DFT results

DFT-PBEsol run on monoclinic ZrTi3O8 (space group P2, No. 3), under 15 GPa finished: ρ = 5.321 g/cm³, average nearest-neighbor distance = 1.887 Å, distance from zirconium to the closest atom in its first coordination shell = 2.053 Å, maximum distance from Zr to its first-shell neighbors = 2.151 Å, volume change = -11.52 %
DFT-PBEsol run on monoclinic TaNbC2 (space group Pm, No. 6), constrained to the TaNbN2 lattice finished: N(E) within ~0.4 eV of E_F = 0.479 states/eV per atom
DFT-r2SCAN run on marcasite-type OsP2 (space group Pnnm), +1.6% uniaxial strain along [010] (remark: doubtful) finished: average ε_∞ = 16.16, n_avg (long-wavelength limit, mean over directions) = 4.020
PET-MAD-S 1.6 (machine-learned potential) run on hexagonal WAlN2 (space group P6_3/mmc, No. 194) finished: lowest zone-centre optic mode frequency (negative when imaginary) = 87.74 cm^-1